{"compound": "DyMoO4", "space_group": "I4_1/amd", "method": "DFT (PBEsol)", "E_form [eV atom⁻¹]": -2.60}